| Formula | Symmetry | Case | Theory | Result |
|---|---|---|---|---|
| NiRhO3 | R-3 | - | r2SCAN meta-GGA | density ρ 7.04 g cm⁻³; ΔE vs. competing phases 34 meV atom⁻¹; atomization energy per atom 4.73 eV/atom; total density of states (TDOS) at EF 0.42 per eV per atom |
| Ca₆HfO₈ | Fm3̄m | (111) surface plane | r2SCAN meta-GGA | E_surf 1.60 J/m^2 |
| In₇GaSe₈ | R3m | - | r2SCAN meta-GGA | E-modulus 30 GPa |
| Hf4CN3 | R-3m | - | r2SCAN meta-GGA | V/N 11.8 Å3/atom |
| YPdGe₂ | Cmcm | - | r2SCAN+rVV10 | density ρ 7.38 g cm⁻³; atomization energy per atom 5.01 eV/atom; total density of states (TDOS) at EF 0.29 per eV per atom |
| V4O5 | I4/m | double counting: following, bands: r2scan, kelvin: 600 | r2SCAN+DMFT at 600 K | relative resistivity variation (assumed scattering rate 1/τ → 0.1/τ) 7 %; DMFT power factor in the paramagnetic state at 600 K 6.1 μW/(cm K²); paramagnetic DMFT electronic thermal conductivity at 600 K 3.6 W m-1 K-1 |
| MgZnSiO4 | R3 | - | derived from first-order quasi-harmonic phonons in HSE06 (with r2SCAN's k-mesh correction) | adiabatic-to-isothermal elastic relaxation strength at 300 K with the HSE06 hybrid functional 0.28 parts per thousand |
| KCuCrO4F | Pna21 | - | r2SCAN meta-GGA | V/N 14.8 Å3/atom |